gaseous SiOF⁻ (singlet, anion of: fluorooxosilicon) was studied in ωB97X-D3(BJ), where its Hirshfeld charge q(Si) equals -0.07 e, its Hirshfeld charge q(O) equals -0.61 e and its Hirshfeld charge q(F) equals -0.31 e.